Simulation summary

- (101) surface of α-cristobalite SiO₂ with a single-silanol density of 4.9 nm⁻², N atom (in C5H15N2Si; bonded to 2 C and Si) of the adsorbed product of the step O-H* + SiMe2(NMe2)2 → O-SiMe(NMe2)2* + CH4, surface coverage 0.61 nm⁻²: HSE06 ΔSCF on r2SCAN+rVV10 geometries (remark: its lab check passed, but had no case like this; the product may have lower forms) N 1s core-electron binding energy (CEBE) from the adsorbate-free substrate's vacuum level on a scale anchored to one measured line 404.03 eV
- TiN(100) (clean surface), surface N atom (bonded to 5 Ti, and to Zr of the adsorbate; 0.2 Å above the adsorbate-free surface's top heavy atom) beside intact adsorbed ZrCp(NMe2)3, surface coverage 0.86 nm⁻²: PBEsol ΔSCF on r2SCAN+rVV10 geometries (remark: its lab check passed, but had no case like this) binding energy E_b of the nitrogen 1s level with respect to the Fermi energy after calibration to one experimental line 397.52 eV, E_B(N 1s) − E_B(substrate N 1s) 0.09 eV
- amorphous Si₃N₄ (NH₂: 4.3 nm⁻², NH: 4.3 nm⁻²), surface N atom (bonded to H and 2 Si, and to Si of the adsorbate; 1.0 Å below the adsorbate-free surface's top heavy atom) beside intact adsorbed SiH2I2, surface coverage 0.86 nm⁻²: r2SCAN ΔSCF on r2SCAN+rVV10 geometries (remark: its lab check passed, but had no case like this; one small patch, and a learned potential made the glass; the surface is metastable, as it has a lower form; partly dissociated, with a bond stretched by over 18%) N 1s core-electron binding energy (CEBE) from the adsorbate-free substrate's vacuum level on a scale anchored to one measured line 402.49 eV, E_B(N 1s) − E_B(substrate N 1s) 1.47 eV, initial-state N 1s chemical shift referenced to the substrate signal 1.42 eV, final-state relaxation term in BE(N 1s) − BE(substrate N 1s) 0.05 eV
- clean amorphous InGaZnO₄, N atom (bonded to 2 C and Zr, and to Zn of the surface) of intact adsorbed Zr(NMe2)4, surface coverage 0.86 nm⁻²: PBEsol ΔSCF on r2SCAN+rVV10 geometries (remark: its lab check passed, but had no case like this; one small patch, and a learned potential made the glass; partly dissociated, with a bond stretched by over 18%) N 1s core-electron binding energy (CEBE) from the adsorbate-free substrate's vacuum level on a scale anchored to one measured line 404.45 eV
- bare (111)-oriented copper surface, N atom (bonded to H, and to 3 Cu of the surface) of intact adsorbed NH, surface coverage 1.14 nm⁻²: RPBE ΔSCF on r2SCAN+rVV10 geometries binding energy E_b of the nitrogen 1s level with respect to the Fermi energy after calibration to one experimental line 396.46 eV
- bare (0001)-oriented cobalt surface, N atom (bonded to 2 H and C, and to Co of the surface) of intact adsorbed aniline, surface coverage 1.19 nm⁻²: r2SCAN ΔSCF on r2SCAN+rVV10 geometries (remark: its lab check passed, but had no case like this) binding energy E_b of the nitrogen 1s level with respect to the Fermi energy after calibration to one experimental line 400.42 eV
- gaseous N,N'-dimethyl-2,4-pentanediimine (enamine) (Hnacnac), N atom (bonded to 2 C; accepting an H bond from N), molecule in vacuo: r2SCAN ΔSCF on r2SCAN+rVV10 geometries E_B(N 1s) (E_vac = 0, calibrated to one experimental line) 402.73 eV, N 1s BE shift from N with 3 bonded H neighbors in NH₃ vapor -2.79 eV, ΔBE_initial(N 1s) vs. N bonded to 3 H in NH₃(g) -0.51 eV, final-state relaxation contribution to the N 1s chemical shift from nitrogen bonded to 3 hydrogen atoms in the free NH₃ molecule -2.28 eV
- bare Ru(0001), N atom (in C6H18HfN3; bonded to 2 C and Hf, and to Ru of the surface; one of 2 alike) of the adsorbed product of the step Hf(NMe2)4 → Hf(NMe2)3* + NMe2*, coverage 0.99 per nm²: PBEsol ΔSCF on r2SCAN+rVV10 geometries (remark: its lab check passed, but had no case like this; the product may have lower forms) binding energy E_b of the nitrogen 1s level with respect to the Fermi energy after calibration to one experimental line 398.75 eV
- clean CoSi₂(111) surface with Si–Co–Si trilayer termination, N atom (bonded to 2 H and C, and to Si of the surface) of intact adsorbed aniline, surface coverage 0.91 nm⁻²: r2SCAN ΔSCF on r2SCAN+rVV10 geometries (remark: its lab check passed, but had no case like this) binding energy E_b of the nitrogen 1s level with respect to the Fermi energy after calibration to one experimental line 400.97 eV
- GaN(10-10) (clean surface), surface N atom (bonded to 3 Ga, and to Si of the adsorbate; 0.1 Å above the adsorbate-free surface's top heavy atom) beside reacted SiH2Cl2 (split into ClH2Si (on Ga and N) and Cl (on Ga)), surface coverage 1.01 nm⁻²: PBEsol ΔSCF on r2SCAN+rVV10 geometries (remark: its lab check passed, but had no case like this; other products may be lower) N 1s core-electron binding energy (CEBE) from the adsorbate-free substrate's vacuum level on a scale anchored to one measured line 402.81 eV, E_B(N 1s) − E_B(substrate N 1s) 0.73 eV
- Si(100)-(2×1), with one OH and one H on each dimer, and every OH on the same side of the row, N atom (bonded to 2 C and Zr; accepting an H bond from O; one of 4 alike) of intact adsorbed Zr(NMe2)4, coverage 0.85 per nm²: r2SCAN ΔSCF on r2SCAN+rVV10 geometries (remark: its lab check passed, but had no case like this; at best metastable, as a reacted form is lower) N 1s core-electron binding energy (CEBE) from the adsorbate-free substrate's vacuum level on a scale anchored to one measured line 402.02 eV
- AlN(10-10) (clean surface), surface N atom (bonded to 3 Al, and to Al of the adsorbate; level with the adsorbate-free surface's top heavy atom; one of 2 alike) beside reacted AlCl3 (split into AlCl2 (on Al and N) and Cl (on Al)), surface coverage 1.08 nm⁻²: r2SCAN ΔSCF on r2SCAN+rVV10 geometries (remark: its lab check passed, but had no case like this; other products may be lower) N 1s core-electron binding energy (CEBE) from the adsorbate-free substrate's vacuum level on a scale anchored to one measured line 401.47 eV, E_B(N 1s) − E_B(substrate N 1s) 0.36 eV, initial-state N 1s chemical shift referenced to the substrate signal 0.20 eV, final-state relaxation term in BE(N 1s) − BE(substrate N 1s) 0.16 eV